Crystal	Space group	System	Theory	Calculated direct band gap [eV]
GeSi3O8	P3m1	-	PBEsol	4.743
Mo2LaCuO8	No. 82	at 4 GPa	PBEsol	0.991
TlNaSb2Se4	No. 12	-	PBE0@PBE	1.571
HfSnS3Se	P3m1	-	PBEsol	1.364
ScGaN2	R-3m	on the lattice of ScAlN2	PBEsol	2.786
SnCdGe2O7	No. 5	(001) in-plane biaxial strain of -1.6%	r²SCAN+rVV10	2.854
Li2HgGeO4	C2221	+3% uniaxial strain along [010], other dimensions held	HSE06@PBE	2.956
Hg2Cd4SeS5	No. 156	(11-20) in-plane biaxial strain of +3%	HSEsol	0.787
lanthanum yttriate	No. 156	(11-20) in-plane biaxial strain of -2.4%	GW (G0W0 from PBE)	5.790
monoclinic silver orthovanadate	-	(001) in-plane biaxial strain of -0.75%	r2SCAN	1.484
Pb5S4Se	No. 12	(001) in-plane biaxial strain of -1.5%	r2SCAN	0.592
rubidium hexaiodostannate(IV)	No. 225	(001) in-plane biaxial strain of +2.4%, no out-of-plane cell relaxation	HSE06	1.032